Simulation summary

According to rev-vdW-DF2, a CO adlayer on the Si-terminated PtSi(011) surface (axes b < a < c) (cell cross-section 1.58 nm^2) (remark: the surface itself rearranges; at best metastable in rev-vdW-DF2) has a work function Φ at 7.6 nm⁻² of 5.07 eV, an adsorbate Bader charge, averaged over the adlayer, at 7.6 adsorbates/nm² of -0.39 e, a work function Φ at 10.8 nm⁻² of 5.32 eV and an adsorbate Bader charge, averaged over the adlayer, at 10.8 adsorbates/nm² of -0.46 e.
At the transition-state theory on r2SCAN+rVV10 level, bis(acetylacetonato)dioxomolybdenum adsorbed on amorphous TiO2 with 4.1 OH per nm² (1.46 nm² cell) (remark: not checked against measurements; a lower, reacted state exists; one patch of a glass that a learned potential made) shows an Arrhenius Ea for molecular desorption at 250 °C of 1.68 eV, a log10 of the prefactor of molecular desorption in s⁻¹ at 250 °C of 20.6, a log10 of the rate constant for non-dissociative desorption in s⁻¹ at 150 °C of 0.5, a log10 of the rate constant for non-dissociative desorption in s⁻¹ at 250 °C of 4.3, a log10 of the rate constant for non-dissociative desorption in s⁻¹ at 350 °C of 6.9 and a log10 of the rate constant for non-dissociative desorption in s⁻¹ at 450 °C of 8.8.
According to DFT-r2SCAN, an In atom (with a share of the trapped electrons; neighbours O at 2.19, 2.25, 2.27, 2.31 and 2.34 Å; nearest metal In at 2.97 Å; 4.12 Å from the defect) at interstitial H (charge -1; as a hydroxyl; nearest metals In at 2.4 Å, In at 2.6 Å, In at 2.7 Å, In at 2.8 Å and Ga at 3.1 Å) in amorphous In-Ga oxide (In:Ga = 2:1) (remark: such values missed their lab check, which had only other elements; a learned potential made the glass; metals trap two of the electrons, and in HSE06 such forms are almost never as stable as charge +1; the sign means little, as η is near 1) has a C_Q(¹¹⁵In) of 155 MHz and a η (EFG) of 0.78.
According to DD-RSH-CAM, a zirconium atom occupying a germanium lattice site (Zr_Ge) in argutite (GeO₂) has a highest stable defect charge state of 1 e and a lowest thermodynamically stable charge state of 0.00 e.
At the transition-state theory on r2SCAN+rVV10 (no better than guessing on published processes) level, the initial uptake of MoCl5 after the inhibitor bis(dimethylamino)dimethylsilane (100 Pa; a full layer wherever it stays) on clean TiN(100) vs. a-SiO₂ with 4.1 OH/nm² (precursor partial pressure 10 Pa) (remark: this method missed its lab check on sticking probabilities; first steps on ideal surfaces, not a film's selectivity; one patch of a glass that a learned potential made; the slab has a lower form; this approach missed its lab check on selectivity) shows a log10 of the uptake rate on TiN(100) over that on SiO₂ at 250 °C of 6.8.
At the DFT-r2SCAN level, a Zn atom (neighbours O at 2.03, 2.06, 2.08, 2.11 and 2.26 Å; nearest metal Zn at 2.98 Å) in amorphous gallium zinc oxide with an atomic Ga:Zn ratio of 2:1 (no defects, quench #2) (remark: not checked against measurements; a learned potential made the glass) shows an initial-state zinc 1s core-electron binding energy minus its mean value in the film without defects of -0.20 eV.
At the r2SCAN + Landauer transport level, interstitial-site O at the 70° asymmetric boundary joining (10 6̄ 4̄ 1) and (8 6̄ 2̄ 9̄) grain surfaces in Ru (hcp) (site at rank 130 of 137 in descending stability according to a machine-learned interatomic potential, solute atoms per area 0.99 nm⁻²) (remark: this method missed its lab check on pure metals' clean boundaries) shows an excess specific resistance relative to the clean boundary of 0.019 fΩ m², a RA product of 0.778 fΩ m², a mean electron reflection probability for incidence from the (10 6̄ 4̄ 1) grain of 52.2 %, a mean electron reflection probability for incidence from the (8 6̄ 2̄ 9̄) grain of 58.0 % and a ballistic Landauer conductance per unit area of 0.7082 ×10¹⁵ S/m².
According to DFT-HSE06, oxygen vacancy in amorphous In–Ga–Zn–O (In:Ga:Zn = 4:1:1) (site-averaged (4 sites), O site coordinated by 3 In + 1 Zn, EF = E_CBM, reference ½O₂) (remark: a learned potential made the glass; not checked against measurements) has an E_form, charge state +2 of 2.76 eV.